Calculations on Y6CuAl5 [Cmmm] with r²SCAN yield a G of 34.5 GPa, a Young's modulus of 88.4 GPa, a Poisson coefficient of 0.28, a mass per unit volume of 4.38 g/cm^3, a bulk modulus −V(∂P/∂V) of 67.2 GPa and an AU of 4.4.
Calculations on MnZrF6 [R-3] with r²SCAN+U yield an energy separation to the next valence band of the same spin of 0.01 eV.
Calculations on NbNi4P2 [P4_2/mnm] with r²SCAN yield a compression modulus of 230 GPa.
With r²SCAN, we obtain for AlTi4S8 [R-3m] a V/N of 18 Å³ per atom.
Calculations on H9Si3N [P-1] with r²SCAN+rVV10 shifted to the HSE06 gap yield a direct absorption onset at α = 1 μm⁻¹ of 5.80 eV, a calculated blueshift of the absorption onset from the bandgap of 0.56 eV, a direct absorption onset at α = 10 μm⁻¹ of 7.49 eV, an optical absorption coefficient for vertical transitions at a wavelength of 589 nm of 0.00 per μm and a photovoltaic efficiency limit of a 0.5 μm film from direct optical transitions of 0.0 %.
Calculations on Zr4Ni2Al5 [P2/m] with r²SCAN yield a calculated energy band gap of 0.0 eV.
With r²SCAN, we obtain for VRh4Zn2In [P4/mmm] a G of 71.8 GPa, a Young's modulus of 193 GPa, a Poisson coefficient of 0.34, a mass per unit volume of 10.4 g/cm^3, a bulk modulus −V(∂P/∂V) of 204 GPa and an AU of 1.5.
Calculations on the 119Sn Mössbauer spectrum of Ag5SnSe6 [C2/m] with r²SCAN yield a tin isomer shift referenced to SnO2 or CaSnO3 of 1.72 mm/s, a Mössbauer quadrupole splitting of tin of -0.56 mm/s, a Vzz at the Sn nucleus of 6.69 ×10²¹ V/m² and an EFG asymmetry parameter η at the Sn site of 0.05.
Calculations on K3La2SmTe6 [C2/m] with r²SCAN+rVV10 yield an energy separation between the two highest valence bands of 0.00 eV.
Calculations on MgNbRhZn [F-43m] with r²SCAN yield a distance between the nearest magnesium and rhodium atoms of 2.73 Å, a distance between the nearest magnesium and zinc atoms of 2.73 Å and a distance between the nearest niobium and rhodium atoms of 2.73 Å.
Calculations on CsRb2InP2 [Ibam] with r²SCAN+rVV10 yield a 5p-projected electron count per Cs site in the occupied bands of 5.9, a VBM-referenced center of mass of the occupied Cs 5p partial DOS of -9.58 eV, a 4p-projected electron count per Rb site in the occupied bands of 6.0, a VBM-referenced center of mass of the occupied Rb 4p partial DOS of -12.05 eV, a 5s-projected electron count per In site in the occupied bands of 1.1 and a VBM-referenced center of mass of the occupied In 5s partial DOS of -5.32 eV.
Calculations on CrV3Se8 [R-3m] with r²SCAN+rVV10 yield a DOS(EF) of 0.56 per eV per atom.
Calculations on TaCo4Au [F-43m] with r²SCAN yield a net spin moment of 1.0 Bohr magnetons per atom.
With r²SCAN, we obtain for MgInSn [I4mm] a DOS(EF) of 0.45 per eV per atom.
With r²SCAN, we obtain for Sc3NiRu2Ga3 [P-62m] a distance between the nearest nickel and gallium atoms of 2.49 Å, a distance between the nearest ruthenium and gallium atoms of 2.65 Å and a distance between the nearest scandium and ruthenium atoms of 2.74 Å.
Calculations on Tl2PbPuBr8 [P2/m] with r²SCAN+rVV10 yield a DOS effective mass md* of the conduction band of 13 mₑ, an effective density of states in the conduction band at room temperature of 1.2e+21 cm^-3, a gap to the next-higher conduction band in the same spin channel of 0.23 eV, a mh* of 0.78 mₑ, a density of states effective mass of holes of 0.90 mₑ and a hole effective density of states (Nv) at room temperature of 2.1e+19 cm^-3.